DFT results

At the r²SCAN level, Pd4Cu5Al (P-1) shows an elastic constant (C44) of 71.4 GPa, an elastic constant (C55) of 64.2 GPa, an elastic constant (C66) of 49.2 GPa, an elastic constant (C14) of 22.9 GPa, an elastic constant (C15) of 17.4 GPa and an elastic constant (C16) of -22.4 GPa. According to r²SCAN, triclinic AlInCu2SeS3 (P1) has an elastic constant (C45) of 0.5 GPa, an elastic constant (C46) of 0.7 GPa and an elastic constant (C56) of 0.2 GPa. According to r²SCAN, orthorhombic BiAgOF2 (Cmcm) has an elastic constant (C11) of 136 GPa, an elastic constant (C12) of 57.4 GPa, an elastic constant (C13) of 68.1 GPa, an elastic constant (C22) of 80.6 GPa, an elastic constant (C23) of 55.3 GPa and an elastic constant (C33) of 146 GPa. At the r²SCAN+rVV10 level, orthorhombic CuLaBaTeSe2 (Cmcm) (remark: elastically unstable) shows an elastic constant (C44) of -15.0 GPa, an elastic constant (C55) of 24.3 GPa and an elastic constant (C66) of 32.2 GPa. At the r²SCAN level, CeRhSb (Pnma) shows an elastic constant (C11) of 131 GPa, an elastic constant (C12) of 60.2 GPa, an elastic constant (C13) of 62.8 GPa, an elastic constant (C22) of 161 GPa, an elastic constant (C23) of 109 GPa and an elastic constant (C33) of 157 GPa. According to r²SCAN, Ti2Pd3Au2 (C2/m) has an elastic constant (C44) of 70.3 GPa, an elastic constant (C55) of 46.6 GPa, an elastic constant (C66) of 83.9 GPa, an elastic constant (C15) of -15.4 GPa, an elastic constant (C25) of 11.6 GPa and an elastic constant (C35) of 20.5 GPa. At the r²SCAN level, tetragonal AgPd4Sr2Ge3 (P-4m2) shows an elastic constant (C11) of 125 GPa, an elastic constant (C12) of 58.6 GPa, an elastic constant (C13) of 88.9 GPa, an elastic constant (C33) of 118 GPa, an elastic constant (C44) of 30.1 GPa and an elastic constant (C66) of 16.2 GPa. According to r²SCAN, trigonal RuV2 (P-3m1) has an elastic constant (C11) of 397 GPa, an elastic constant (C12) of 171 GPa, an elastic constant (C13) of 193 GPa, an elastic constant (C33) of 375 GPa, an elastic constant (C44) of 141 GPa and an elastic constant (C14) of 37.9 GPa. At the r²SCAN level, SrNiPt2Ga4 (R-3m) shows an elastic constant (C11) of 178 GPa, an elastic constant (C12) of 91.1 GPa, an elastic constant (C13) of 44.0 GPa, an elastic constant (C33) of 113 GPa, an elastic constant (C44) of 30.9 GPa and an elastic constant (C14) of -24.0 GPa. At the r²SCAN level, triclinic Pt4Ni7 (P-1) shows an elastic constant (C45) of 21.1 GPa, an elastic constant (C46) of 4.4 GPa and an elastic constant (C56) of 14.2 GPa. At the r²SCAN level, orthorhombic FeCrP2 (Pmc21) shows an elastic constant (C11) of 235 GPa, an elastic constant (C12) of 78.2 GPa, an elastic constant (C13) of 60.7 GPa, an elastic constant (C22) of 339 GPa, an elastic constant (C23) of 84.6 GPa and an elastic constant (C33) of 336 GPa. At the r²SCAN+U level, MgCoBO4 (Pnma) shows an elastic constant (C44) of 164 GPa, an elastic constant (C55) of 120 GPa and an elastic constant (C66) of 93.7 GPa. According to r²SCAN, cubic AuPtHf6 (Pm-3) has an elastic constant (C11) of 254 GPa, an elastic constant (C12) of 89.7 GPa and an elastic constant (C44) of 38.9 GPa. According to r²SCAN, monoclinic niobium pyrophosphate (NbP2O7) (P21) has an elastic constant (C11) of 150 GPa, an elastic constant (C12) of 64.9 GPa, an elastic constant (C13) of 49.9 GPa, an elastic constant (C22) of 99.5 GPa, an elastic constant (C23) of 70.9 GPa and an elastic constant (C33) of 84.2 GPa. At the r²SCAN level, Ag2Au8In (C2/m) shows an elastic constant (C46) of -9.2 GPa. According to r²SCAN, orthorhombic Pr6N3S4Br (Pnma) has an elastic constant (C11) of 108 GPa, an elastic constant (C12) of 58.8 GPa, an elastic constant (C13) of 42.9 GPa, an elastic constant (C22) of 140 GPa, an elastic constant (C23) of 51.7 GPa and an elastic constant (C33) of 139 GPa. At the r²SCAN level, SrMg4Ir (Pmma) shows an elastic constant (C44) of 30.6 GPa, an elastic constant (C55) of 22.3 GPa and an elastic constant (C66) of 34.3 GPa. At the r²SCAN level, tetragonal In2Sr3O5F2 (I4/mmm) shows an elastic constant (C11) of 162 GPa, an elastic constant (C12) of 111 GPa, an elastic constant (C13) of 73.1 GPa, an elastic constant (C33) of 160 GPa, an elastic constant (C44) of 27.4 GPa and an elastic constant (C66) of 57.6 GPa. At the r²SCAN+U level, orthorhombic VTl2F6 (Immm) (remark: elastically unstable) shows an elastic constant (C44) of 6.2 GPa, an elastic constant (C55) of 6.0 GPa and an elastic constant (C66) of -5.1 GPa. At the r²SCAN level, tetragonal Ni2Ti2Sc (P4/mbm) shows an elastic constant (C11) of 174 GPa, an elastic constant (C12) of 135 GPa, an elastic constant (C13) of 95.3 GPa, an elastic constant (C33) of 176 GPa, an elastic constant (C44) of 30.2 GPa and an elastic constant (C66) of 59.7 GPa. According to r²SCAN, tetragonal AgTiZr4 (P4/mmm) has an elastic constant (C11) of 140 GPa, an elastic constant (C12) of 72.0 GPa, an elastic constant (C13) of 87.1 GPa, an elastic constant (C33) of 112 GPa, an elastic constant (C44) of 55.7 GPa and an elastic constant (C66) of 27.8 GPa. According to r²SCAN, tetragonal SnZrSc2 (P4/mmm) has an elastic constant (C11) of 105 GPa, an elastic constant (C12) of 62.5 GPa, an elastic constant (C13) of 63.4 GPa, an elastic constant (C33) of 114 GPa, an elastic constant (C44) of 62.2 GPa and an elastic constant (C66) of 67.4 GPa. At the r²SCAN level, orthorhombic AgIr2Y2 (Immm) shows an elastic constant (C44) of 25.7 GPa, an elastic constant (C55) of 44.2 GPa and an elastic constant (C66) of 28.6 GPa. At the r²SCAN+U level, monoclinic MnV2O10P2 (P21/c) shows an elastic constant (C44) of 65.0 GPa, an elastic constant (C55) of 48.9 GPa, an elastic constant (C66) of 60.4 GPa, an elastic constant (C15) of 16.2 GPa, an elastic constant (C25) of -0.3 GPa and an elastic constant (C35) of -2.3 GPa.